Simulation summary

Q: What does DFT (r2SCAN) give for the (001) surface of Hf4NiAs [I422] (no spin)?
A: The γ_surf is 2.00 J m-2.

Task: estimate the r2SCAN+DMFT at 600 K with a fixed double counting result for B7 Fe2 [Pbam, orthorhombic] (remark: with mostly assumed scattering).
Answer: paramagnetic-state power factor at 600 K from dynamical mean-field theory 0.0 μW/(cm K²) and κel (DMFT, PM phase, T = 600 K) 7.6 W m⁻¹ K⁻¹

Task: estimate the DFT (r2SCAN) result for Zr3GaC2 [P63/mmc].
Answer: volume 15.7 Å3/atom

Q: What does r2SCAN, with independent particles give for Ga1 La4 Si3 [Pmm2, orthorhombic]?
A: The thin-film extinction coefficient (k) at λ = 365 nm is 2.58 and the n_film(365 nm) is 2.62.

Task: estimate the hybrid DFT (HSE06) result for Ga2 Sn1 Te1 [I-42d, tetragonal].
Answer: κph(300 K) along a from HSE06 Boltzmann transport calculations 8.69 W m⁻¹ K⁻¹, lattice contribution to the thermal conductivity along b at 300 K (Boltzmann transport, HSE06 hybrid functional) 8.69 W m⁻¹ K⁻¹, BTE-predicted c-direction phonon thermal conductivity κph at 300 K in HSE06 7.68 W m⁻¹ K⁻¹, HSE06 BTE mean free path Λ50 at 50% thermal conductivity accumulation at 300 K 186.9 nm, orientation-averaged phonon thermal conductivity at 300 K excluding phonon-isotope scattering (BTE with the HSE06 hybrid functional) 8.49 W m⁻¹ K⁻¹ and 4-phonon scattering normalised by total scattering for heat-transporting modes at 300 K (phonon Boltzmann equation, HSE06 hybrid DFT) 11.8 %

Task: estimate the r2SCAN+rVV10 result for the (011) surface of Li4Ba3Bi4 [Immm].
Answer: vacuum work function 3.47 eV

Task: estimate the optB86b-vdW result for Hf3 Se2 [I4/mmm, tetragonal].
Answer: formation energy -0.96 eV atom⁻¹

Q: What does r2SCAN+rVV10 give for Fe2 Si2 Y1 [I4/mmm, tetragonal]?
A: The volume is 15.5 Å3/atom.